[revTPSS] Cu2P (Fm-3m): ρ_calc = 6.64 g cm⁻³, DOS at the Fermi level = 0.38 per eV per atom [experimental value: Cu2P (phase not stated): density 6.4 g/cm³]
[r²SCAN] Ru3Pt (R-3m): ρ_calc = 14.80 g cm⁻³, decomposition energy (negative if stable) = 53 meV per atom, cohesive energy E_c = 6.11 eV atom⁻¹, DOS at the Fermi level = 1.03 per eV per atom
[r²SCAN] CaScMg7Sn (Amm2): ρ_calc = 2.55 g cm⁻³, decomposition energy (negative if stable) = 43 meV per atom, cohesive energy E_c = 2.31 eV atom⁻¹, DOS at the Fermi level = 0.51 per eV per atom
[r²SCAN] Pd2Cd2Al (I4/mmm): ρ_calc = 9.27 g cm⁻³, decomposition energy (negative if stable) = 5 meV per atom, cohesive energy E_c = 3.37 eV atom⁻¹, DOS at the Fermi level = 0.33 per eV per atom